Simulation summary

[HSE06 ΔSCF on r2SCAN geometries] monoclinic zirconium oxide, Y–F defect pair (Y_Zr–F_i), charge -2, atom: Y with 7 O at 2.21 to 2.43 Å and 1 F at 2.43 Å, part of the defect (remark: such values missed their lab check, which had only other elements): Y 3d XPS chemical shift vs. Y on the Zr site (q = -1) = 0.17 eV
[r2SCAN on r2SCAN+rVV10 geometries] hydroxylated wz-ZnO(0001) (5.6 μ-OH nm⁻²), surface O atom (bonded to H and 2 Zn; donating an H bond to O; 0.1 Å above the adsorbate-free surface's top heavy atom) beside the adsorbed product of the step O-H* + Ga(NMe2)3 → O-Ga(NMe2)2* + HNMe2, coverage 0.92 × 10¹⁴ cm⁻² (remark: the slab has an unscreened polarization field; the product may have lower forms): ground-state Bader charge of O = -1.30 e
[transition-state theory with Eckart tunneling on r2SCAN-D4//ωB97X-D3(BJ)] gas-phase ligand-exchange reaction CoCl2 + Si2H6 → CoHCl + SiH3SiH2Cl (remark: not checked against measurements): common logarithm of the high-pressure limiting rate coefficient in cm³ molecule⁻¹ s⁻¹ at 100 °C = -19.8, common logarithm of the high-pressure limiting rate coefficient in cm³ molecule⁻¹ s⁻¹ at 200 °C = -17.7, common logarithm of the high-pressure limiting rate coefficient in cm³ molecule⁻¹ s⁻¹ at 300 °C = -16.8, common logarithm of the high-pressure limiting rate coefficient in cm³ molecule⁻¹ s⁻¹ at 400 °C = -16.2
[PBEsol on rescaled RPBE geometries] nickel (Ni) (space group Fm-3m, #225), vacancy-trapped bromine, FM, Br–Ni CN = 12, incl. E_f(vacancy), μ_Br from HBr less the released H2 (remark: not checked against measurements): dissolution energy neglecting zero-point vibrations = 2.67 eV, solution energy including RPBE zero-point energy = 2.66 eV
[rev-vdW-DF2] decomposition of adsorbed Al(Me-amd)Cl2 into adsorbed Al(Me-amd)Cl and one chlorine adatom on the Al/Ru-terminated (110) surface of RuAl, Me-amd: N,N'-dimethylacetamidinate (remark: this method puts whole depositions too far uphill): energy change of the surface reaction, each species adsorbed on its own = -0.03 eV
[r2SCAN+rVV10] bare Si(100), with buckled dimers (p(2×2)), band of the symmetric C-H stretch of CH3 bonded to N (the higher in wavenumber of 2 such; one mode per cell) at the reacting site after the step Hf(NEtMe)4 → Hf(NEtMe)3* + NEtMe*, 1.2 nm² cell (remark: not checked against measurements; the product may have lower forms): integrated IR absorption intensity per cell, polarised along the surface normal = 0.0 km/mol
[r2SCAN+rVV10] a single W adatom on Pt(111) under 3% of biaxial compression (remark: the program warned about an electronic state): closest Pt separation at the energetically most favourable adsorption site = 2.32 Å, zad − z_top(clean) at the lowest-energy site = 1.77 Å, Bader charge in the ground-state adsorption site = 1.07 e, absolute Hirshfeld spin moment of the adatom at its most stable site = 0.00 μ_B, ΔE_hcp-fcc = 0.132 eV
[DFT-PBEsol] layered hexagonal GaN co-doped with 8.33 cat% Li and 16.7 cat% Ti, held flat, stress-free, Ga36Ti8Li4N48 SQS supercell, one configuration (remark: not checked against measurements): energy above the wurtzite phase = 264.4 meV per formula unit